- Mo2SeS3, free-standing 2D crystal, uniaxial strain εxx = -1.6%, x ∥ shortest lattice vector: GGA-PBE mean electron mass 0.61 m_e
- Hf2GeSiO8 (I-4): GGA-PBE mean electron mass 1.23 m_e